Simulation summary

Compound & Symmetry & Functional & Density of states within about 0.4 eV of the Fermi energy [states/eV per atom] \\
\hline
Zr3PtPdNiAl3 & #174 & TM & 0.493 \\